Cs2TeI6 (Fm-3m) was studied in DFT (r2SCAN), where its volume equals 47 Å^3/atom.

Within DFT (PBEsol), Ga2AlN3 (P63mc) is found to have a volume of 11 Å^3/atom.